Simulation summary

Task: estimate the r2SCAN+rVV10 result for spinel Y2MgTe4.
Answer: E_b (hydrogenic donor) 30.3 meV, donor Bohr radius 18.4 Å and static dielectric constant for point-charge screening 13.0